- ordered Ga0.25Al0.75N (space group P-43m), under biaxial strain of -0.75% in the (001) plane: PET-MAD-S 1.6 (machine-learned potential) mean atomic volume 10.6 Å³/atom